First-principles data

low-density amorphous InGaZnO4 (5.24 g/cm³), O atom (bonded to 1 In, 1 Ga and 1 Zn at 1.82 to 2.09 Å), defect-free, melt-quenched sample 7 by DFT-r2SCAN (remark: such values missed their lab check; a learned potential made the glass) → ¹⁷O NMR quadrupolar coupling parameter C_Q 4.08 MHz, η (EFG) 0.48
gaseous Si(iPr)Cl2⁻, singlet, anion of: dichloro(isopropyl)silicon by ωB97X-D3(BJ) → Hirshfeld charge of the silicon atom -0.05 e, Hirshfeld charge on the isopropyl group -0.32 e, Hirshfeld atomic charge of each Cl -0.31 e
palladium silicide (Pd2Si) (#189), random distribution of silicon vacancies, concentration 37% on the silicon sublattice, 12.2 per 100 sites overall by DFT-PBEsol (remark: the lattice partly rebuilt itself on relaxing; a cell changed shape, which a film might not allow) → ρ 10.0 g/cm³, ΔV/V_0 vs. the defect-free crystal with equal site count (uncertainty ≥ 0.5 percentage points) -8.3 %
face-centered cubic Au, defect pair of a vacancy and Co at a substitutional site, in the lowest-energy configuration along its migration path by DFT-PBEsol (remark: a rival form or path lies close; this method missed its lab check) → algebraically smallest eigenvalue of P_ij, the elastic dipole tensor (positive if the crystal expands) -13.3 eV, middle principal value of the elastic dipole tensor P_ij (positive = expands the crystal) -13.1 eV, P_1 (elastic dipole principal values ordered P_1 ≥ P_2 ≥ P_3, positive for dilatation of the crystal) -13.1 eV
clean Cu(111) surface, reaction Ru(EtCp)2 → C14H17Ru* + H* (by C-H scission; Ru(EtCp)2 = bis(ethylcyclopentadienyl)ruthenium) at a full inhibitor layer of benzotriazole (bound by benzotriazole → C6H4N3* + ½ H2; 4.7 per nm²), less one molecule per cell,, 1.48 nm² surface unit cell by r2SCAN+rVV10 (remark: the inhibitors move aside, over an unknown barrier) → reacting C-H distance at the transition state 1.74 Å, reacting H-Cu distance at the transition state 1.58 Å, reacting C-Cu distance at the transition state 2.29 Å
oxygen vacancy near the interface of silicon (001) with HfO2, lower Si(001) face, interface 2 with a-HfO2, site 5.2 Å into the HfO2, bonded to 3 Hf by TASK (remark: one site in one model; one charge is only metastable; the glass itself may hold the carrier; the defect moves or rebonds away from this site; a nearby site is lower; a lower structure may be missing; the same calculation in HSE06 missed its lab check) → Fermi energy relative to the Si VBM at which charge states +2 and 0 are equally stable 1.56 eV
Si(OEt)4 adsorbed on amorphous HfO2 with 6.7 OH per nm², molecular adsorption, coverage 0.84 nm⁻² by rev-vdW-DF2//r2SCAN+rVV10 (remark: not checked against measurements; one small patch, and a learned potential made the glass; a bond of the surface opens) → E_ad (negative values indicate attraction to the surface) -1.45 eV
α-Si3N4, interstitial Ti atom by DD-RSH-CAM (remark: a lower state may be missing; less sure for a partly filled d or f shell; a charge may not be stable; the carriers may be the host's own; this method missed its lab check) → transition level (-3/-4) above E_v 7.03 eV, transition level (-3/-4) below E_c 0.22 eV
antipolar orthorhombic (Pbca) HfO2 with Ca on 9.38% of the cation sites and compensating vacancies on 4.69% of the O sites, stress-free, one quasi-random Hf29Ca3O61 cell by DFT-PBEsol (remark: not checked against measurements) → shortest cell edge in the pseudocubic setting 5.047 Å, intermediate axis length of the pseudocubic unit cell 5.108 Å, longest pseudocubic lattice constant 5.180 Å
clean Mo(110) surface, reaction [C4H10N]* + MoCl5 → Cl* + [C4H10N]MoCl4* at a full inhibitor layer of butylamine (bound by BuNH2 → C4H10N* + ½ H2; 5.9 per nm²), less one molecule per cell,, 1.54 nm² surface unit cell by rev-vdW-DF2//r2SCAN+rVV10 (remark: not checked against measurements) → reaction energy including product desorption, relative to the separated reactants -0.67 eV
the reaction N2H4* → 2 NH2* on W(110) by harmonic transition-state theory on RPBE//rev-vdW-DF2 → log10 k_f(200 °C) in s⁻¹ 11.3, log10 k_f(300 °C) in s⁻¹ 11.7, log10 k_f(400 °C) in s⁻¹ 12.0, log10 of the reverse rate constant in s⁻¹ at 300 °C, per site at unit coverages -12.4, log10 γ at 300 °C, γ = reaction probability per gas-surface collision 0.0
gas-phase dissociative ionization e⁻ + BMe3(AsH3) → BMe2(AsH3)⁺ + CH3 + 2 e⁻ by CCSD(T)//ωB97X-D3(BJ) (remark: not checked against measurements) → 0 K thermochemical limit for the reaction 9.36 eV
TiB2 (P6/mmm), Al on Ti's site, rich limits set by the pure elements or spontaneous vacancies, ignoring other compounds by RPBE on r2SCAN geometries (remark: not checked against measurements; may not be converged with the cell's size) → dissolution energy of Al from bulk Al (Ti-rich) 3.26 eV, dissolution energy of Al from bulk Al (B-rich) 0.15 eV
aqueous reaction H7F2N3Si3 (SMILES F[Si]1(F)N[SiH2]N[SiH2]N1) + H2O → SiF2(OH)(NHSiH2NHSiH2NH2), undissociated species, c = 1 mol/L, pure H2O as implicit solvent only by ωB97M-V/SMD//B3LYP-D4 (remark: checked against only a few measurements) → Gibbs free energy change for the reaction at 25 °C -27.5 kJ mol⁻¹, electronic reaction energy ΔE -66.2 kJ mol⁻¹
adsorbed AsH3 on clean TiN(100), molecular adsorption, coverage 0.86 nm⁻² by RPBE (remark: the program warned about an electronic state) → min. d(As–Ti), adsorbate As to surface Ti 2.98 Å
an isolated pair of neutral Se and In atoms, lowest electronic state found, relative to the separate atoms by scalar-relativistic LDA (remark: not checked against measurements) → pair potential V(r) at r = 1.4 Å 28.62 eV, pair potential V(r) at r = 1.5 Å 17.30 eV, pair potential V(r) at r = 1.6 Å 9.704 eV, pair potential V(r) at r = 1.8 Å 1.213 eV, pair potential V(r) at r = 2 Å -2.387 eV, pair potential V(r) at r = 2.2 Å -3.655 eV
AlH(N(CH3)2)2 adsorbed on Al-terminated θ-CuAl2(001) by detailed balance with unit sticking on rev-vdW-DF2 (remark: this method missed its lab check on binding energies) → log10 of the desorption rate constant in s⁻¹ at 200 °C -7.7, log10 of the desorption rate constant in s⁻¹ at 300 °C -2.9, log10 of the desorption rate constant in s⁻¹ at 400 °C 0.4
dissociative (e,2e) reaction of gas-phase CHF2CF2CH2F leading to neutral CHF2CF2CH2 and the F⁺ ion, parent molecule: 1,1,2,2,3-pentafluoropropane by B2GP-PLYP-D3(BJ)//ωB97X-D3(BJ) (remark: this method's mean absolute error is over its lab check's limit) → 0 K thermochemical limit for the reaction 21.95 eV
H2S on hydroxylated wz-ZnO(0001) with 5.6 nm⁻² bridging OH, coverage 0.92 per nm², reacted: split into SH (on Zn) and H (on O), 1 S-H bond opened by HSE06-D3//r2SCAN+rVV10 (remark: not checked against measurements; the slab has an unscreened polarization field; other products may be lower) → adsorption energy with surface reaction, referenced to the gas-phase molecule (exothermic negative) -2.13 eV
zinc-blende GeSi (#216), Ni atom occupying a Si lattice site, ordered model, charge q = 0 by PBEsol (partly with r2SCAN force constants) + T-matrix (remark: not checked against measurements; rough, as its electronic state depends on the k-points; the real, disordered material conducts heat much less well; the force constants are rough; sensitive to a small gap between the defect's levels) → ν_res for phonon scattering 1.0 THz
adsorbed CH3CCH2 on Ni/Si-terminated NiSi(111) by r2SCAN+rVV10//rev-vdW-DF2 (remark: the same calculation in rev-vdW-DF2 missed its lab check) → ΔE_form (ref. CH4(g) and H2(g)) 1.45 eV
LaAlO3 perovskite, epitaxial (110) film, 0% in-plane biaxial strain, R-3c symmetry by r2SCAN+rVV10 (remark: not checked against measurements; its symmetry isn't settled) → effective coordination number (ECoN) of Al 6, largest deviation of Al from its ideal lattice site 0.00 Å, largest deviation of O from its ideal lattice site 0.15 Å
AgBi6S9 (C2/m), r2SCAN structure, axes b < a < c by r2SCAN + spin-orbit coupling + Boltzmann transport with a constant mean free path (remark: not checked against measurements; without dispersion, so weakly bound layers or chains may lie too far apart) → transverse ordinary magnetoresistance Δρ/ρ_0 (three-axis mean, B × mean free path = 100 T·nm) 2.1 %, transverse ordinary magnetoresistance Δρ/ρ_0 (three-axis mean, B × mean free path = 1000 T·nm) 76 %, longitudinal orbital magnetoresistance Δρ/ρ at Bℓ = 100 T nm, averaged over three axes 1.1 %, longitudinal orbital magnetoresistance Δρ/ρ at Bℓ = 1000 T nm, averaged over three axes 29 %
gas-phase abstraction Cu(iPr-amd) + H → Cu(CH3CH(CH2)NC(CH3)NCH(CH3)CH3) + H2, iPr-amd: N,N'-diisopropylacetamidinate by ωB97M-V//ωB97X-D3(BJ) (remark: this method missed its lab check on activation energies) → ΔH‡(298 K) relative to separated reactants on the doublet surface 14.4 kJ mol⁻¹